Computed values

clean (110) surface of tungsten in comparison with amorphous SiO₂ bearing 4.1 OH per square nanometer, initial uptake of HfCl4 after the inhibitor 1-hexyne (100 Pa; a layer with a one-molecule gap in each cell wherever it stays), precursor gas at 10 Pa
functional: transition-state theory on rev-vdW-DF2//r2SCAN+rVV10 (no better than guessing on published processes)
remark: this method missed its lab check on sticking probabilities; first steps on ideal surfaces, not a film's selectivity; one patch of a glass that a learned potential made; the limits are for a further step that takes 1 s or no time; the slab has a lower form; this approach missed its lab check on selectivity; uptake on W(110) is rough
lower limit of log10 of the uptake-rate ratio W(110)/SiO₂ at 250 °C: -17.4
lower limit of log10 of the uptake-rate ratio W(110)/SiO₂ at 350 °C: -16.8
upper limit of log10 of the uptake rate on W(110) over that on SiO₂ at 250 °C: -15.7
upper limit of log10 of the uptake rate on W(110) over that on SiO₂ at 350 °C: -13.2